compound  symmetry  theory  E_f [eV/atom]
AuGaSe2  R-3m  PET-OMat-S (machine-learned potential)  -0.3
IrGaGe  F-43m  RPA@r2SCAN  -0.2